Ti₄Ge₃Si (No. 11), neutral point defect V_Ti, Ti-rich growth conditions by r²SCAN → energy of formation 2.44 eV
kesterite Cu₂ZnSiS₄, neutral point defect V_Cu, Cu-rich growth conditions by r²SCAN → energy of formation 0.64 eV
LiTaO₂ (No. 194), neutral point defect V_Ta, Ta-rich growth conditions by r²SCAN → energy of formation 2.87 eV
SrPt₂InGe (No. 129), neutral point defect V_In, In-rich growth conditions by r²SCAN → energy of formation 1.44 eV
LuBiTe₃ (No. 160), neutral point defect V_Te, Te-rich growth conditions by r2SCAN+rVV10 → energy of formation 2.05 eV
AgCuCdSnSe4 (I-4), neutral Cu vacancy, Cu-rich by r²SCAN → energy of formation 0.67 eV
Sb₄AsTe₇ (No. 164), neutral point defect V_Te, Te-rich growth conditions by r2SCAN+rVV10 → energy of formation 0.47 eV
high-temperature V₃O₅ (No. 15), neutral point defect Vac_O, O-rich growth conditions by r²SCAN → energy of formation 5.31 eV
Li₂Nb₄O₁₁ (No. 15), neutral point defect V_O, O-rich growth conditions by r²SCAN → energy of formation 4.25 eV
Mg₂VO₃ (No. 71), neutral point defect Vac_V, V-rich growth conditions by r2SCAN+U → energy of formation 1.26 eV
BaSn₃S₄ (No. 6), neutral point defect V_S, S-rich growth conditions by HSE06+D3 → energy of formation 2.56 eV
AgMg2AlS4 (I-42m), neutral S vacancy, S-rich by r2SCAN+rVV10 → energy of formation 3.66 eV
Ce₃YAu₈In₄ (No. 166), neutral point defect V_Au, Au-rich growth conditions by r²SCAN → energy of formation 0.86 eV
Ba₃Mg₂Bi₄ (No. 12), neutral point defect V_Mg, Mg-rich growth conditions by r2SCAN+rVV10 → energy of formation 2.31 eV
CaMo₂O₄ (No. 227), neutral point defect V_Mo, Mo-rich growth conditions by r2SCAN+U → energy of formation 2.57 eV
LaPdSn (No. 189), neutral point defect V_Sn, Sn-rich growth conditions by r²SCAN → energy of formation 2.24 eV
scheelite-type GdVO₄, neutral point defect Vac_O, O-rich growth conditions by r2SCAN+U → energy of formation 4.60 eV
Nd2AgSe (Cmcm), neutral Ag vacancy, Ag-rich by r2SCAN+rVV10 → energy of formation 1.21 eV
MgCdZn₂O₄ (No. 121), neutral point defect V_Cd, Cd-rich growth conditions by r2SCAN+rVV10 → energy of formation 5.61 eV
MgSb2Te4 (R-3m), neutral Sb vacancy, Sb-rich by r2SCAN+rVV10 → energy of formation 0.85 eV
Ba₃Si₆O₁₂N₂ (No. 147), neutral point defect V_Ba, Ba-rich growth conditions by r²SCAN → energy of formation 11.17 eV
Ba₃SrO₄ (No. 221), neutral point defect V_O, O-rich growth conditions by r²SCAN → energy of formation 5.99 eV
Zn₃Ga₂Se₆ (No. 5), neutral point defect V_Se, Se-rich growth conditions by r²SCAN → energy of formation 2.72 eV
TiSiO₄ (No. 216), neutral point defect V_Si, Si-rich growth conditions by r²SCAN → energy of formation 14.09 eV
Co₇InN₂ (No. 225), neutral point defect V_N, N-rich growth conditions by r²SCAN → energy of formation 0.75 eV
RbScS₂ (No. 194), neutral point defect V_S, S-rich growth conditions by r²SCAN → energy of formation 4.73 eV
1T-HfSe₂, neutral point defect V_Hf, Hf-rich growth conditions by r2SCAN+rVV10 → energy of formation 7.02 eV
CsZn₄P₃ (No. 123), neutral point defect V_Zn, Zn-rich growth conditions by r²SCAN → energy of formation 1.41 eV
D03 Fe₃Ga (No. 225), neutral point defect V_Fe, Fe-rich growth conditions by r²SCAN → energy of formation 0.30 eV
MgCdSe₂ (No. 33), neutral point defect V_Se, Se-rich growth conditions by r2SCAN+rVV10 → energy of formation 3.43 eV
NaTaN₂ (No. 166), neutral point defect V_N, N-rich growth conditions by r²SCAN → energy of formation 3.21 eV
Cd₂SnSiP₄ (No. 82), neutral point defect V_Cd, Cd-rich growth conditions by r²SCAN → energy of formation 3.23 eV